DFT-r2SCAN run on W2GaC (R3m, rhombohedral), -1.2% biaxial strain in the (0001) plane (remark: without LO-TO splitting) finished: highest phonon wavenumber at q = 0 (without LO–TO splitting) = 699 cm^-1